First-principles data

Within SOGGA11-X, KNaLiAg3P2 (R3m) (on the lattice of KNaLiAu3P2) (remark: doubtful) is found to have an optical reflectance for 589 nm light of 23.22 % and an optical constant k at λ = 589 nm of 0.000.
tetragonal CsSrP (#129) (cell parameters taken from CsCaP) was studied in MACE-MPA-0 (machine-learned potential), where its arithmetic mean of the Voigt and Reuss shear moduli equals 13.14 GPa, its isotropic Young's modulus in the Voigt–Reuss–Hill (VRH) scheme equals 35.75 GPa, its elastic tensor component C11 equals 73.70 GPa, its elastic tensor component C12 equals 30.34 GPa, its elastic tensor component C13 equals 31.19 GPa and its elastic tensor component C33 equals 55.08 GPa.
Within GGA-PBEsol, CuPt-ordered GaP0.5As0.5 (at 2 GPa) is found to have a cell volume per atom of 20.8 Å^3/atom.
hexagonal ruthenium triiodide (#193) ([0001], [1-100] shear strain component = +4.5%) was studied in r²SCAN+D3(BJ), where its average nearest-neighbor distance equals 2.683 angstrom, its minimum first-shell distance around Ru equals 2.682 angstrom and its maximum first-shell bond length around ruthenium equals 2.688 angstrom.
Within vdW-DF3-opt1, tetragonal Ti2RuNiSb2 (#122) is found to have a hole effective mass m_h* harmonically averaged over directions of 0.764 m₀.
hexagonal ordered BCl1.5I1.5 (#174) (at 1 GPa) was studied in G0W0+BSE, where its exciton binding energy (lowest direct state) equals 1.798 eV, its lowest bright exciton energy equals 3.996 eV and its index of refraction at 589 nm (excitons included) equals 1.889.
rhombohedral ordered Zr0.5Ti0.5NiSi (#160) was studied in HSE, where its elastic tensor component C33 equals 298.0 GPa, its elastic tensor component C44 equals 94.04 GPa, its Poisson's ratio (Voigt–Reuss–Hill average) equals 0.255, its longitudinal sound velocity v_l (polycrystalline) equals 7.184 km/s, its isotropic aggregate V_S equals 4.120 km/s and its Debye temperature Θ_D from the average sound velocity equals 552.1 K.
Within TPSS, trigonal InBP2 (#156) ((0001) biaxial strain, ε = +1.5%) is found to have a density of states within about 0.2 eV of the Fermi energy of 0.093 states/eV per atom.
Within GGA-PBEsol, trigonal diboron triselenide (#152) is found to have a hole effective mass m_h* harmonically averaged over directions of 1.474 m₀.
tetragonal TiTaRu2Si4 (#99) was studied in AM05, where its density of states within about 0.2 eV of the Fermi energy equals 0.647 states/eV per atom.
Within SevenNet-l3i5 (machine-learned potential), hcp lutecium (uniaxially strained by -0.75% along [11-20]) is found to have an elastic strain energy of 0.195 meV/atom and a uniaxial stress (tension positive) of -0.285 GPa.
Within r²SCAN, orthorhombic CaMgLa2O5 (#71) is found to have an E_f of -3.26 eV atom⁻¹.